First-principles data

## Ti2FeO5 (#63), temperature: 166
Boltzmann equation in r2SCAN+U results
remark: without scattering by spins
mean lattice thermal conductivity at 166 K by the Boltzmann equation in r2SCAN+U: 16.06 W/(m K)
lattice thermal conductivity in its worst direction at 166 K by the Boltzmann equation in r2SCAN+U: 15.72 W/(m K)
ratio of the best direction's lattice thermal conductivity to the worst's at 166 K by the Boltzmann equation in r2SCAN+U: 1.05